Compound, Symmetry, Method, Result
Mg4RhIrIn2, P-6m2, r2SCAN, number of electrons in occupied 5p states per In atom 2.7; In 5p-band center vs. E_F (occupied states) -2.97 eV
C30H30CoN4O10, P-1, r²SCAN+rVV10, number of electrons in occupied 2p states per C atom 2.7; occupied C 2p band centre relative to the VBM -5.67 eV; number of electrons in occupied 2p states per O atom 4.5; occupied O 2p band centre relative to the VBM -4.71 eV
La3RuTl, P63/m, r2SCAN, number of electrons in occupied 5d states per La atom 2.1; La 5d-band center vs. E_F (occupied states) -1.65 eV; number of electrons in occupied 4f states per La atom 0.2; La 4f-band center vs. E_F (occupied states) -1.43 eV; number of electrons in occupied 4d states per Ru atom 7.3; Ru 4d-band center vs. E_F (occupied states) -2.23 eV
Rb4H3Cl, Cmmm, r²SCAN+rVV10, number of electrons in occupied 4p states per Rb atom 6.0; occupied Rb 4p band centre relative to the VBM -10.55 eV; number of electrons in occupied 1s states per H atom 1.6; occupied H 1s band centre relative to the VBM -0.47 eV; number of electrons in occupied 3p states per Cl atom 5.8; occupied Cl 3p band centre relative to the VBM -2.87 eV
Y3Rh2Ir, P4/mmm, r2SCAN, number of electrons in occupied 4d states per Y atom 2.0; Y 4d-band center vs. E_F (occupied states) -2.65 eV; number of electrons in occupied 4d states per Rh atom 8.4; Rh 4d-band center vs. E_F (occupied states) -2.42 eV; number of electrons in occupied 5d states per Ir atom 8.1; Ir 5d-band center vs. E_F (occupied states) -2.63 eV
SrZnAsBr, R-3m, r²SCAN+rVV10, number of electrons in occupied 4p states per Br atom 5.7; occupied Br 4p band centre relative to the VBM -3.29 eV
Au2Bi3, C2/c, r²SCAN+rVV10, number of electrons in occupied 5d states per Au atom 9.6; Au 5d-band center vs. E_F (occupied states) -4.95 eV; number of electrons in occupied 6s states per Bi atom 1.9; Bi 6s-band center vs. E_F (occupied states) -10.99 eV; number of electrons in occupied 6p states per Bi atom 3.2; Bi 6p-band center vs. E_F (occupied states) -3.03 eV
V6AlGe, Pm-3, r2SCAN, number of electrons in occupied 3d states per V atom 4.0; V 3d-band center vs. E_F (occupied states) -1.44 eV; number of electrons in occupied 3p states per Al atom 2.6; Al 3p-band center vs. E_F (occupied states) -2.61 eV; number of electrons in occupied 4s states per Ge atom 1.3; Ge 4s-band center vs. E_F (occupied states) -9.58 eV
Cs3Ag2NiCl9, P-3m1, r²SCAN+U+rVV10, number of electrons in occupied 3p states per Cl atom 5.6; Cl 3p-band center vs. E_F (occupied states) -2.14 eV
Cs2CaSnBr6, Fm-3m, r²SCAN+rVV10, number of electrons in occupied 5p states per Cs atom 6.0; occupied Cs 5p band centre relative to the VBM -7.70 eV; number of electrons in occupied 5s states per Sn atom 2.0; occupied Sn 5s band centre relative to the VBM -4.61 eV; number of electrons in occupied 5p states per Sn atom 1.4; number of electrons in occupied 4p states per Br atom 5.6
EuPtIn, Pnma, r2SCAN, number of electrons in occupied 5s states per In atom 1.1; In 5s-band center vs. E_F (occupied states) -5.84 eV; number of electrons in occupied 5p states per In atom 2.0; In 5p-band center vs. E_F (occupied states) -2.80 eV
Ba6Bi2SbAs, P21/c, r²SCAN+rVV10, number of electrons in occupied 5s states per Sb atom 1.8; occupied Sb 5s band centre relative to the VBM -7.43 eV; number of electrons in occupied 5p states per Sb atom 5.0; occupied Sb 5p band centre relative to the VBM -0.63 eV; number of electrons in occupied 4s states per As atom 1.8; occupied As 4s band centre relative to the VBM -8.70 eV
ZrTiPt6, P4/mmm, r2SCAN, number of electrons in occupied 4d states per Zr atom 2.9; Zr 4d-band center vs. E_F (occupied states) -4.37 eV; number of electrons in occupied 3d states per Ti atom 2.7; Ti 3d-band center vs. E_F (occupied states) -3.60 eV; number of electrons in occupied 5d states per Pt atom 9.0; Pt 5d-band center vs. E_F (occupied states) -4.21 eV
ZnIn6Sn, C2/m, r2SCAN, number of electrons in occupied 3d states per Zn atom 10; Zn 3d-band center vs. E_F (occupied states) -7.47 eV; number of electrons in occupied 5s states per In atom 1.3; In 5s-band center vs. E_F (occupied states) -4.72 eV; number of electrons in occupied 5p states per In atom 1.8; In 5p-band center vs. E_F (occupied states) -3.67 eV
RbGdAgTe3, Cmcm, r²SCAN+rVV10, number of electrons in occupied 4p states per Rb atom 6.0; Rb 4p-band center vs. E_F (occupied states) -10.84 eV; number of electrons in occupied 4d states per Ag atom 9.8; Ag 4d-band center vs. E_F (occupied states) -4.05 eV; number of electrons in occupied 5d states per Gd atom 2.0; number of electrons in occupied 4f states per Gd atom 7.1
Ti12Al3Sb, Pmmm, r2SCAN, number of electrons in occupied 3d states per Ti atom 2.9; Ti 3d-band center vs. E_F (occupied states) -1.29 eV; number of electrons in occupied 3p states per Al atom 2.8; Al 3p-band center vs. E_F (occupied states) -2.17 eV; number of electrons in occupied 5s states per Sb atom 1.5; Sb 5s-band center vs. E_F (occupied states) -10.72 eV
Np6PuO12, P-1, r²SCAN+U, number of electrons in occupied 6d states per Np atom 1.3; Np 6d-band center vs. E_F (occupied states) -5.12 eV; number of electrons in occupied 5f states per Np atom 3.9; Np 5f-band center vs. E_F (occupied states) -1.33 eV; number of electrons in occupied 6d states per Pu atom 1.2; Pu 6d-band center vs. E_F (occupied states) -4.97 eV
Sr2Pd7, R-3m, r2SCAN, number of electrons in occupied 4d states per Pd atom 9.4; Pd 4d-band center vs. E_F (occupied states) -2.44 eV
Zr3SnB, Cmcm, r2SCAN, number of electrons in occupied 4d states per Zr atom 3.0; Zr 4d-band center vs. E_F (occupied states) -1.68 eV; number of electrons in occupied 5s states per Sn atom 1.4; Sn 5s-band center vs. E_F (occupied states) -7.73 eV; number of electrons in occupied 5p states per Sn atom 3.0; Sn 5p-band center vs. E_F (occupied states) -2.48 eV
C15H13N3O5, P-1, r²SCAN+rVV10, number of electrons in occupied 2p states per C atom 2.7; occupied C 2p band centre relative to the VBM -5.05 eV; number of electrons in occupied 1s states per H atom 0.6; occupied H 1s band centre relative to the VBM -6.05 eV; number of electrons in occupied 2p states per O atom 4.5; occupied O 2p band centre relative to the VBM -4.29 eV
PdTi5S10, P-1, r2SCAN, number of electrons in occupied 4d states per Pd atom 8.9; Pd 4d-band center vs. E_F (occupied states) -3.00 eV; number of electrons in occupied 3d states per Ti atom 2.7; Ti 3d-band center vs. E_F (occupied states) -3.47 eV; number of electrons in occupied 3p states per S atom 4.6; S 3p-band center vs. E_F (occupied states) -3.58 eV
LaNiSb, P63mc, r2SCAN, number of electrons in occupied 5s states per Sb atom 1.5; Sb 5s-band center vs. E_F (occupied states) -9.78 eV; number of electrons in occupied 5p states per Sb atom 3.7; Sb 5p-band center vs. E_F (occupied states) -3.08 eV
C8H7BaNO5, P-1, r²SCAN+rVV10, number of electrons in occupied 2p states per N atom 4.1; occupied N 2p band centre relative to the VBM -5.07 eV; number of electrons in occupied 1s states per H atom 0.5; occupied H 1s band centre relative to the VBM -6.49 eV
ScMn6Sn6, P6/mmm, r2SCAN, number of electrons in occupied 3d states per Sc atom 1.9; Sc 3d-band center vs. E_F (occupied states) -1.75 eV; number of electrons in occupied 3d states per Mn atom 5.7; Mn 3d-band center vs. E_F (occupied states) -2.70 eV; number of electrons in occupied 5s states per Sn atom 1.5; Sn 5s-band center vs. E_F (occupied states) -7.70 eV